First-principles data

monoclinic HfO2 (P2_1/c), Hf-site Sr neighboring Hf-site Zr (SrHf–ZrHf), charge -1, spin 1/2, about C1 symmetry, nucleus: Hf with 7 O at 2.02 to 2.42 Å, 2.03 Å from the atom with the most spin | hybrid DFT (HSE06) (remark: the isotropic part lacks core polarization) | principal component of A(¹⁷⁷Hf) with the smallest absolute value -23.1 MHz | hafnium-177 hyperfine interaction tensor eigenvalue with the middle absolute value -24.0 MHz | ¹⁷⁷Hf A-tensor eigenvalue of largest magnitude -26.3 MHz